crystal	case	functional	remark	IIR per cell (E ⊥ surface) [km/mol]
α-cristobalite SiO2(101) slab bearing 4.9 single silanols (≡Si-OH) per square nanometer of surface	band of the bend of OH bonded to Si (mixed with the motion of the slab's own bonds; one mode per cell) at the reacting site before the step O-MoCl4* + H2O → O-MoCl3(OH)* + HCl (earlier: MoCl5 binds at O-H and loses Cl as HCl), 1.6 nm² supercell	DFT (PBEsol)	not checked against measurements	15